At the PBEsol level, a neutral Mo-on-Ta antisite (site 4 of 5) in Ta7Mo (Pmmm) (32-atom cell, Mo-rich) shows a formation energy E_f of -0.22 eV.